Computed values

[DFT (PBEsol)] barium zinc oxide BaZnO2 (space group P3121), -1.6% isotropic strain within the (10-10) plane (remark: doubtful): hole mass (harmonic mean over directions) = 2.712 m_e